At the DFT (LDA) level, the (010) facet of InGa5As6 (space group Cm) (18.6 Å film) shows an electron affinity of 4.66 eV.